| Formula | System | Method | Remark | Integrated spin magnetization in the atom's Voronoi volume [electrons] | Ns↑ − Ns↓ in the atom's PAW sphere [electrons] | p-projected spin magnetization within the atom's PAW sphere [electrons] | d-orbital spin population in the atom's PAW sphere [electrons] |
|---|---|---|---|---|---|---|---|
| baddeleyite-type HfO₂ | point defect Agᵢ, charge 0, spin 1/2, about C1 symmetry, nucleus: Hf with 7 O at 2.09 to 2.32 Å and 1 Ag at 2.57 Å, 2.57 Å from the atom with the most spin | DFT-HSE06 | this charge is never the stable one | 0.138 | 0.001 | 0.004 | 0.125 |